First-principles data

At the r2SCAN+rVV10 level, orthorhombic PtGe2 (101)/tetragonal TiAl (110) shows a work of interfacial separation of 3.02 J m⁻², a shortest distance across the interface of 2.42 Å and a contact potential difference of 0.33 eV.

According to r2SCAN with HSE06 band edges, AlGaSb2 (110) contacted by Ti5Sn3 (remark: this method failed its lab check) has a barrier height ΦBn of 0.30 eV and a barrier height ΦBp of 0.55 eV.

At the r2SCAN+rVV10 with HSE06 band edges level, P-3m1 BaMg2Sb2(0001) on P4/nmm BaZrN2(001) shows a valence band discontinuity ΔEv (positive if higher in BaMg2Sb2) of 1.03 eV and a conduction band discontinuity ΔEc (positive if higher in BaMg2Sb2) of 0.21 eV.

At the r2SCAN+rVV10 with HSE06 band edges level, P42/nmc ZrO2(001) on P4mm PbTiO3(100) shows a valence band discontinuity ΔEv (positive if higher in ZrO2) of -1.94 eV and a conduction band discontinuity ΔEc (positive if higher in ZrO2) of 0.89 eV.

At the r2SCAN+rVV10 level, I41/amd Sn(101) on Ia-3 Dy2O3(110) shows a shortest distance across the interface of 2.16 Å and an interface dipole (ID) of 1.93 eV.

At the r2SCAN+rVV10 level, orthorhombic VB (010)/tetragonal SnO (001) shows a shortest distance across the interface of 2.53 Å and an interface dipole (ID) of -0.34 eV.

At the r2SCAN+rVV10 level, tetragonal CdZnTe2 (100) [zincblende (110)]/orthorhombic In4Te3 (010) shows a work of interfacial separation of 0.35 J m⁻², a shortest distance across the interface of 2.63 Å and an interface dipole (ID) of 0.38 eV.

According to r2SCAN+rVV10, I41md NbAs(101) on P-62m SrP(10-10) (remark: this method failed a lab check: work of separation) has a work of interfacial separation of 1.69 J m⁻².

At the r2SCAN+rVV10 level, cubic NaH (100)/orthorhombic AlGaN2 (100) [wurtzite (11-20)] shows a work of interfacial separation of 1.11 J m⁻², a shortest distance across the interface of 1.75 Å and an interface dipole (ID) of -3.40 eV.

According to r2SCAN+rVV10, tetragonal YSi2 (001)/cubic Cu3VSe4 (100) has a shortest distance across the interface of 2.29 Å.

According to HSE06, Sb in place of Si at the interface of NiSi2(111) on Si(111), type B (1.95×10¹⁴ per cm²) (remark: a nearly equal site gives another shift; a lone dopant may differ; an idealized interface; the same calculation in r2SCAN failed its lab check) has an electron barrier change due to interface doping, ΦBn(doped) − ΦBn(clean) of -0.36 eV.

According to r2SCAN+rVV10 with HSE06 band edges, orthorhombic KAuO2 (001)/cubic Gd2O3 (110) (remark: 4f levels left out) has a valence band discontinuity ΔEv (positive if higher in KAuO2) of 0.81 eV and a conduction band discontinuity ΔEc (positive if higher in KAuO2) of -1.68 eV.

According to HSE06 with spin–orbit coupling, InAs/Al0.8125Ga0.1875As0.125Sb0.875 on InP0.6875Sb0.3125(001) has a conduction band discontinuity ΔEc (positive if higher in Al0.8125Ga0.1875As0.125Sb0.875) of 1.372 eV, a valence band discontinuity ΔEv (positive if higher in InAs) of -0.216 eV, a calculated band gap Eg of InAs of 0.300 eV and a calculated band gap Eg of Al0.8125Ga0.1875As0.125Sb0.875 of 1.455 eV.

At the r2SCAN+rVV10 level, Pmc21 InGaN2(100) [wurtzite (11-20)] on Fd-3m Si(110) shows a work of interfacial separation of 2.48 J m⁻², a shortest distance across the interface of 1.74 Å and an interface dipole (ID) of -1.05 eV.

According to r2SCAN+rVV10 with HSE06 band edges, LaAlO3 (11−20) covered by Cr (110) has a barrier height ΦBn of 1.11 eV.

At the r2SCAN with HSE06 band edges level, Al2O3 with a largely disordered PbSc metal gate, with 4.5 O/nm² at the interface (remark: a learned potential made the glass; doubtful) shows a barrier height ΦBp of 4.512 eV.

According to r2SCAN, 6H-SiC (000-1) contacted by ZrNi has an interfacial energy γ of 1.21 J m⁻².

According to r2SCAN+rVV10 with HSE06 band edges, the orthorhombic YGe (010)/cubic BaZrO3 (110) contact (remark: this method failed a lab check: a barrier's change between two metals on one substrate) has a barrier height ΦBn of 0.62 eV and a barrier height ΦBp of 4.06 eV.

According to r2SCAN+rVV10 with HSE06 band edges, cubic BAs (111)B/orthorhombic BaAu2P4 (011) has a valence band discontinuity ΔEv (positive if higher in BAs) of -0.05 eV and a conduction band discontinuity ΔEc (positive if higher in BAs) of 0.93 eV.

At the r2SCAN+rVV10 with HSE06 band edges level, P4/mmm TaRu(110) on P-3m1 Pd3P2S8(0001) (remark: this method failed a lab check: a barrier's change between two metals on one substrate) shows a barrier height ΦBn of 1.06 eV and a barrier height ΦBp of 1.46 eV.

At the r2SCAN+rVV10 with HSE06 band edges level, cubic InSb (110)/tetragonal CdZnTe2 (112) [zincblende (110)], fit 2 (remark: not checked against measurements) shows a valence band discontinuity ΔEv (positive if higher in InSb) of 0.70 eV and a conduction band discontinuity ΔEc (positive if higher in InSb) of -0.74 eV.

According to r2SCAN+rVV10 with HSE06 band edges, P63/mcm Ti5Si3(0001) on Fd-3m Si(111) (remark: this method failed a lab check: a barrier's change between two metals on one substrate) has a barrier height ΦBn of 0.38 eV and a barrier height ΦBp of 0.74 eV.

According to dielectric-dependent PBE0, a film of Si0.7Zr0.3O1.45N0.36 on InP (remark: a learned potential made the glass; this method failed its lab check) has a calculated energy gap of the insulator of 6.489 eV.

According to r2SCAN+rVV10 with HSE06 band edges, the tetragonal NbP (101)/monoclinic As2Se3 (010) contact (remark: this method failed a lab check: a barrier's change between two metals on one substrate) has a barrier height ΦBn of 1.16 eV and a barrier height ΦBp of 0.80 eV.

At the r2SCAN+rVV10 level, hexagonal BN (0001)/tetragonal Ba2HfS4 (101) shows a work of interfacial separation of 0.37 J m⁻², a shortest distance across the interface of 2.99 Å and an interface dipole (ID) of 0.04 eV.

According to r2SCAN+rVV10 with HSE06 band edges, ML GaS supported on TaN (110) (remark: the sheet didn't stay whole; this method failed a lab check: a barrier's change between two contacts, against spectra) has a barrier height ΦBn of 1.071 eV and a barrier height ΦBp of 2.203 eV.

At the r2SCAN level, HfSiO4 with a crystalline NbVN2 metal gate, with 4.5 O/nm² at the interface (remark: a learned potential made the glass) shows a vacuum WF of the gate electrode with the dielectric removed of 5.576 eV.

According to r2SCAN+rVV10, 4H-structured SiC (10−10) covered by CuAu (101) (remark: this method failed its lab check) has a work of separation (WoS) of 2.41 J m⁻², a metal–substrate work of adhesion Wa (not exceeding 2σ_metal) of 2.41 J m⁻² and a contact angle θ of 44 °.

According to a dielectric-dependent hybrid with spin–orbit coupling, the interface of LaGaxSc1−xO3 (x = 0.25) with SrSnO3 on SrHf0.25Sn0.75O3(001) (remark: this method failed a lab check: barrier for electrons) has a conduction band discontinuity ΔEc (positive if higher in SrSnO3) of -2.697 eV.

According to r2SCAN+rVV10, AlN (10−10) covered by Pd (001) (remark: this method failed its lab check) has a work of separation (WoS) of 2.78 J m⁻², a metal–substrate work of adhesion Wa (not exceeding 2σ_metal) of 2.78 J m⁻² and a contact angle θ of 71 °.

At the r2SCAN+rVV10 level, TaN (10-10) (P-62m)/monoclinic Sb2AsS2 (20-1) (remark: this method failed a lab check: work of separation) shows a work of interfacial separation of 2.05 J m⁻².

At the r2SCAN level, Cd2SeTe (001) contacted by Au shows an interfacial energy γ of 0.61 J m⁻².